Computed values

r²SCAN run on SnTiS3Se, 2D sheet (remark: doubtful) finished: ionization energy = 6.32 eV
HSE12s run on antifluorite Mg2C, (111) surface, 18.8 Å film finished: ionization energy = 3.23 eV
r2SCAN+D3(BJ) run on TiGeTe4 in Cmc2_1, No. 36, 2D sheet, 2 layers finished: ionization energy = 4.73 eV
HISS run on LuFrS2, film with its surfaces parallel to the (11-20) planes, about 8 Å thick (on the ordered crystal's own axes), with Cs for the outermost Fr finished: ionization energy = 5.13 eV
TPSS run on ordered Ga0.2Al0.8P0.8As0.2 in Imm2, No. 44, (010) surface, 9.7 Å film finished: ionization energy = 5.34 eV
HSE06 run on Ca3N2 in R-3c, (10-10) surface, 3.5 Å film finished: ionization energy = 2.60 eV
PBEsol run on SnGe3S2Se2 in R3m, (11-20) surface, 7.8 Å film finished: ionization energy = 4.79 eV
BLYP run on ZrPtSSe3, sheet (remark: doubtful) finished: ionization energy = 5.33 eV
r2SCAN+D3(BJ)-ATM run on WMoSSe3, sheet (remark: doubtful) finished: ionization energy = 5.73 eV
r2SCAN+rVV10 run on PtSe2 in R-3m, No. 166, 2D sheet, 3 layers finished: ionization energy = 5.26 eV
r²SCAN run on Ag4SiO4 in P4_2/n, No. 86, (001) surface, 7.0 Å film finished: ionization energy = 6.41 eV
SCAN+rVV10 run on Zr2N2O in C2/m, No. 12, (100) surface, 15.6 Å film finished: ionization energy = 3.95 eV